DFT results

r2SCAN+D3(BJ)-ATM run on ScSeS (P2_1), (100) facet, 7.4 Å thin film (remark: doubtful: the cells may differ in a second way, such as a distortion that only some of them made, so their differences needn't come from the stated change) finished: electron affinity = 3.67 eV
HSE run on RhIn2 (Fm-3m), (111) facet, 3.6 Å thin film finished: electron work function = 4.14 eV